First-principles data

Crystal	Space group	Method	Result
Cd3BeTe4	I-42m, tetragonal	r2SCAN+rVV10 and r2SCAN	C11 62.6 GPa; C12 39.0 GPa; C13 39.1 GPa; C33 60.9 GPa; C44 24.1 GPa; C66 24.7 GPa
C12H16AgBF4N4O2	P-4, tetragonal	r2SCAN+rVV10 and r2SCAN	C11 19.8 GPa; C12 11.4 GPa; C13 14.1 GPa; C33 19.3 GPa; C44 10.0 GPa; C66 6.1 GPa
TlBe2(BO3)F2	R32, rhombohedral	r²SCAN	C11 229 GPa; C12 67.6 GPa; C13 27.0 GPa; C33 38.4 GPa; C44 19.5 GPa; C14 8.6 GPa
ZrIrBi	F-43m	r²SCAN	C11 233 GPa; C12 103 GPa; C44 61.7 GPa
Eu2MnSi2O7	P-421m, tetragonal	PBEsol+U	C11 140 GPa; C12 82.4 GPa; C13 57.9 GPa; C33 133 GPa; C44 33.0 GPa; C66 45.1 GPa
In3AsTeSe2	Cm	r2SCAN+rVV10 and r2SCAN	C46 5.6 GPa
NaH6TeO6F	R3	r2SCAN+rVV10 and r2SCAN	C11 62.0 GPa; C12 20.9 GPa; C13 33.5 GPa; C33 92.1 GPa; C44 25.4 GPa; C14 -6.8 GPa
SrZn(AsO4)(OH)	P212121, orthorhombic	r²SCAN	C44 33.4 GPa; C55 35.3 GPa; C66 46.7 GPa
AgMg3(CO3)4	C2, monoclinic	r2SCAN and HSE06	C46 -16.7 GPa
CaAlSiH	P3m1, trigonal	r²SCAN	C11 158 GPa; C12 49.8 GPa; C13 23.6 GPa; C33 68.7 GPa; C44 38.9 GPa; C14 -13.1 GPa
Sr4Mg3F14	P-62m, hexagonal	r²SCAN	C11 122 GPa; C12 51.5 GPa; C13 60.5 GPa; C33 128 GPa; C44 42.6 GPa
AgZnInTe3	Cm, monoclinic	r2SCAN+rVV10 and r2SCAN	C44 20.0 GPa; C55 17.3 GPa; C66 11.9 GPa; C15 -2.0 GPa; C25 -4.8 GPa; C35 6.7 GPa
Al2SiS	I-42d	r²SCAN	C11 103 GPa; C12 58.8 GPa; C13 52.4 GPa; C33 112 GPa; C44 49.0 GPa; C66 54.0 GPa
InGaCr2O6	R3, rhombohedral	r2SCAN+U and HSE06	C11 373 GPa; C12 171 GPa; C13 145 GPa; C33 302 GPa; C44 110 GPa; C14 -1.9 GPa
AgInSnTe4	I-4, tetragonal	r2SCAN+rVV10 and r2SCAN	C16 0.2 GPa
Sr8PtSi2O14	C2, monoclinic	r²SCAN	C44 28.2 GPa; C55 43.8 GPa; C66 55.6 GPa; C15 16.3 GPa; C25 6.3 GPa; C35 -13.5 GPa
Zr2Se3S3	Pm, monoclinic	r2SCAN+rVV10 and r2SCAN	C11 90.6 GPa; C12 22.4 GPa; C13 13.5 GPa; C22 138 GPa; C23 15.7 GPa; C33 45.3 GPa
Y3NiAlS7	P63, hexagonal	r2SCAN and HSE06	C11 116 GPa; C12 36.0 GPa; C13 47.7 GPa; C33 116 GPa; C44 40.6 GPa
LiAlAs2O7	C2, monoclinic	r²SCAN	C46 23.2 GPa
SrNi3(CO3)4	R32	r2SCAN+U and HSE06	C11 231 GPa; C12 127 GPa; C13 80.9 GPa; C33 136 GPa; C44 39.1 GPa; C14 22.8 GPa
Be2SnSiAs4	I-4, tetragonal	r²SCAN	C16 0.5 GPa
Ga5P3Se2S	Pmm2	r²SCAN	C11 135 GPa; C12 15.2 GPa; C13 38.9 GPa; C22 136 GPa; C23 38.9 GPa; C33 93.2 GPa
GdCr3(BO3)4	R32	r2SCAN+U and HSE06	C11 378 GPa; C12 179 GPa; C13 118 GPa; C33 228 GPa; C44 67.9 GPa; C14 42.5 GPa
BaGaAsO	P63mc, hexagonal	r²SCAN	C11 108 GPa; C12 45.7 GPa; C13 34.1 GPa; C33 88.4 GPa; C44 31.8 GPa
Sr2BiAlTe5	Cmc21, orthorhombic	r2SCAN+rVV10 and r2SCAN	C11 74.2 GPa; C12 19.8 GPa; C13 28.3 GPa; C22 50.2 GPa; C23 27.5 GPa; C33 50.6 GPa
Ca5Zr3F22	P21212, orthorhombic	r²SCAN	C11 169 GPa; C12 63.9 GPa; C13 73.3 GPa; C22 147 GPa; C23 66.1 GPa; C33 114 GPa
Ta2Rh2GaSb	I-42d	r²SCAN	C11 268 GPa; C12 146 GPa; C13 145 GPa; C33 265 GPa; C44 87.3 GPa; C66 88.7 GPa
Ca2TaN3	Cmc21, orthorhombic	r²SCAN	C11 172 GPa; C12 99.9 GPa; C13 68.2 GPa; C22 178 GPa; C23 81.9 GPa; C33 90.1 GPa
Ba3Mo2O8	C2, monoclinic	r2SCAN+U and HSE06	C44 20.4 GPa; C55 28.7 GPa; C66 26.9 GPa; C15 1.2 GPa; C25 -8.9 GPa; C35 -4.8 GPa
Cs3VO(CO3)(O2)2	Cm, monoclinic	r²SCAN	C46 -1.0 GPa
Y4C3	I-43d, cubic	r²SCAN	C11 114 GPa; C12 65.6 GPa; C44 30.9 GPa
PNF2	Cmc21	r2SCAN+rVV10 and r2SCAN	C11 30.7 GPa; C12 3.0 GPa; C13 8.8 GPa; C22 28.5 GPa; C23 11.4 GPa; C33 75.0 GPa